Simulation summary

r2SCAN predicts that the (1 0 0) surface of Ta2V2C3 (#12) (terminated by a half layer of C, with Ta beneath) has a displacement of surface carbon atoms away from the middle of the slab of -0.14 Å.

r2SCAN predicts that the (1 0 0) surface of YPdPt2 (#123) (terminated by a half layer of PdPt, with YPt beneath) has a displacement of surface palladium atoms away from the middle of the slab of -0.19 Å and a displacement of surface platinum atoms away from the middle of the slab of -0.28 Å.